First-principles data

At the DFT (r2SCAN) level, ThCr2Si2-type Pd2BaAs2 shows a heat of formation of -0.8 eV atom⁻¹.